Calculated properties

Within B3LYP, Sc2B2S5O [C2] is found to have a calculated electronic band gap of 2.5 eV.

A slab cut parallel to the (100) plane of TaAsP (thickness t ≈ 12 Å (ordered-cell indices), Bi substitution at the outermost As sites) was studied in DFT-PBEsol, where its calculated electronic band gap equals 0.0 eV.